Calculated properties

Al(C2H5)2(dmap) adsorbed on Al-terminated NiAl(100), dmap: 1-dimethylamino-2-propoxide | rev-vdW-DF2 | zero-point energy change on adsorption 0 eV | work function change on adsorption (one adsorbate per 1.49 nm²) -1.05 eV | highest harmonic wavenumber of the adsorbate 3029 cm-1
CH3CHNCH3 on the (001) face of Al/Cu-terminated η2-CuAl in the b < c < a setting | rev-vdW-DF2 | zero-point energy change on adsorption 0.04 eV | net Bader charge on the adsorbate -1.52 e | work function change on adsorption (one adsorbate per 1.23 nm²) -0.23 eV | highest harmonic wavenumber of the adsorbate 2981 cm-1
Hdmap adsorbed on Al-terminated Ni2Al3(10-11), Hdmap: 1-dimethylamino-2-propanol | rev-vdW-DF2 | zero-point energy change on adsorption 0.03 eV | net Bader charge on the adsorbate -0.32 e | work function change on adsorption (one adsorbate per 1.21 nm²) -1.26 eV | highest harmonic wavenumber of the adsorbate 3345 cm-1
RhCl(CO)2 adsorbed on Rh(100) | rev-vdW-DF2 (remark: some starts fell apart, so it may be short-lived) | zero-point energy change on adsorption -0.03 eV | net Bader charge on the adsorbate -0.55 e | work function change on adsorption (one adsorbate per 1.16 nm²) 0.35 eV | highest harmonic wavenumber of the adsorbate 1836 cm-1
Al(Me-amd)(CH3)2 adsorbed on Al/Cu-terminated θ-CuAl2(101), Me-amd: N,N'-dimethylacetamidinate | rev-vdW-DF2 | zero-point energy change on adsorption 0.04 eV | net Bader charge on the adsorbate -0.23 e | work function change on adsorption (one adsorbate per 1.41 nm²) -0.62 eV | highest harmonic wavenumber of the adsorbate 3074 cm-1
Al(N(CH3)2)Cl2 on the Al/Ru-terminated RuAl(110) surface | rev-vdW-DF2 | zero-point energy change on adsorption -0.09 eV | net Bader charge on the adsorbate 0.01 e | work function change on adsorption (one adsorbate per 1.01 nm²) -0.31 eV | highest harmonic wavenumber of the adsorbate 3032 cm-1
AlHBr2 adsorbed on Al-terminated D023-ZrAl3(110) | rev-vdW-DF2 | zero-point energy change on adsorption 0.02 eV | net Bader charge on the adsorbate -1.25 e | work function change on adsorption (one adsorbate per 1.47 nm²) 0.26 eV | highest harmonic wavenumber of the adsorbate 1297 cm-1